Simulation summary

At the r2SCAN level, In2 Pt3 Zn1 Zr3 (space group Amm2, orthorhombic) shows a mean Zr Bader volume of 14.2 Å3, a mean Pt Bader volume of 24.9 Å3, a mean Zn Bader volume of 14.0 Å3 and a mean In Bader volume of 19.1 Å3.

At the r2SCAN+rVV10 level, PbAc3Te2 (space group Immm) shows a mean Pb Bader volume of 50.2 Å3, a mean Ac Bader volume of 29.2 Å3 and a mean Te Bader volume of 46.8 Å3.

According to r2SCAN, Ga1 La3 Zn2 (space group P4/mmm, tetragonal) has a mean La Bader volume of 25.4 Å3, a mean Zn Bader volume of 27.1 Å3 and a mean Ga Bader volume of 29.1 Å3.

At the r2SCAN+rVV10 level, AsSAt (space group P21/c) shows a mean As Bader volume of 20.9 Å3, a mean S Bader volume of 26.4 Å3 and a mean At Bader volume of 43.5 Å3.